{"compound": "Ga2Au2Sb", "space_group": "#194", "system": "neutral Sb antisite on the Au site, relative to the pure elements, supercell of 30 atoms", "method": "DFT (r2SCAN)", "ΔEf [eV]": 0.89}
{"compound": "RhRuLaAs2", "space_group": "#119", "system": "neutral Ru self-interstitial, relative to the pure elements, supercell of 25 atoms", "method": "r2SCAN-L", "remark": "doubtful: it includes the strain energy of another functional's geometry", "ΔEf [eV]": 2.04}
{"compound": "Cu2Nb", "space_group": "#194", "system": "neutral Cu antisite on the Nb site, 36-atom supercell, Cu-rich conditions", "method": "DFT (r2SCAN)", "ΔEf [eV]": 0.24}
{"compound": "defect chalcopyrite Al2HgS4", "system": "neutral Hg antisite on the S site, relative to the pure elements, supercell of 35 atoms", "method": "r2SCAN+D4", "remark": "doubtful: it includes the strain energy of another functional's geometry", "ΔEf [eV]": 4.04}
{"compound": "ordered Hg0.25Zn0.75S0.5Se0.5", "space_group": "#156", "system": "neutral missing S atom (site 2 of 4), relative to the pure elements, supercell of 48 atoms", "method": "hybrid DFT (HSE06)", "remark": "doubtful: it includes the strain energy of another functional's geometry", "ΔEf [eV]": 1.54}
{"compound": "TiTaNb2C3", "space_group": "R3m", "system": "neutral Ti vacancy, 28-atom cell, from the pure elements", "method": "r2SCAN+D3(BJ)", "ΔEf [eV]": 6.92}
{"compound": "MoNbTaP3", "space_group": "#8", "system": "neutral missing Mo atom, relative to the pure elements, supercell of 36 atoms", "method": "DFT-PBEsol", "ΔEf [eV]": 3.37}
{"compound": "HfBr2I2", "space_group": "#13", "system": "neutral missing Br atom, relative to the pure elements, supercell of 30 atoms", "method": "HSE06+D3(BJ)", "remark": "doubtful: it includes the strain energy of another functional's geometry", "ΔEf [eV]": 3.36}
{"compound": "InAu6Cr", "space_group": "#123", "system": "neutral Cr antisite on the In site, relative to the pure elements, supercell of 32 atoms", "method": "DFT (r2SCAN)", "remark": "not the ground state", "ΔEf [eV]": 0.23}
{"compound": "Zn2CsBO3Cl2", "space_group": "#155", "system": "neutral B self-interstitial, relative to the pure elements, supercell of 36 atoms", "method": "hybrid DFT (HSE06)", "remark": "doubtful: it includes the strain energy of another functional's geometry", "ΔEf [eV]": 3.54}
{"compound": "AlAg4Sc5", "space_group": "#123", "system": "neutral missing Al atom, relative to the pure elements, supercell of 40 atoms", "method": "PET-MAD-S 1.6 (machine-learned potential)", "ΔEf [eV]": 1.64}
{"compound": "BiY6Mg5", "space_group": "#71", "system": "neutral missing Mg atom (site 2 of 3), relative to the pure elements, supercell of 24 atoms", "method": "DFT (r2SCAN)", "ΔEf [eV]": 1.90}
{"compound": "MoK2O2S2", "space_group": "#15", "system": "neutral missing O atom, relative to the pure elements, supercell of 28 atoms", "method": "DFT (r2SCAN)", "ΔEf [eV]": 4.65}
{"compound": "AlGa2N2P", "space_group": "#186", "system": "neutral missing Al atom, relative to the pure elements, supercell of 36 atoms", "method": "r2SCAN+D4", "ΔEf [eV]": 5.27}
{"compound": "BiPd14Zr", "space_group": "#123", "system": "neutral missing Pd atom (site 2 of 5), relative to the pure elements, supercell of 32 atoms", "method": "PET-OMAD-S (machine-learned potential)", "ΔEf [eV]": 1.13}
{"compound": "BaPbHf2O6", "space_group": "Amm2", "system": "neutral O vacancy (2-fold site), 30-atom cell, from the pure elements", "method": "DFT (r2SCAN)", "ΔEf [eV]": 5.56}